La5Ge3 (P63/mcm) / SevenNet-l3i5 (machine-learned potential) / E_form: -0.72 eV per atom